Computed values

harmonic transition-state theory on r2SCAN+rVV10//rev-vdW-DF2 run on reaction RhO(MeCp)* → RhO* + (MeCp)* on Rh(100) (remark: the same calculation in rev-vdW-DF2 missed its lab check on barriers; a bond is so stretched that an adsorbate may be little more than its pieces) finished: log10 of the forward rate constant in s⁻¹ (200 °C) = 6.4, log10 of the forward rate constant in s⁻¹ (300 °C) = 7.5, log10 of the forward rate constant in s⁻¹ (400 °C) = 8.2
harmonic transition-state theory on r2SCAN+rVV10//rev-vdW-DF2 run on the reaction CH3CH(CH3)OH* → CH3CH(CH2)OH* + H* on Ru(0001) precovered with 9.8 O per nm², 1.02 nm² cell (remark: the same calculation in rev-vdW-DF2 missed its lab check on clean surfaces' barriers; the barrier may be too high, as the path starts above the reactants' lowest state; may be too fast, as any rise to the separated fragments isn't counted) finished: log10 of the forward rate constant in s⁻¹ (200 °C) = 2.7, log10 of the forward rate constant in s⁻¹ (300 °C) = 4.2, log10 of the forward rate constant in s⁻¹ (400 °C) = 5.3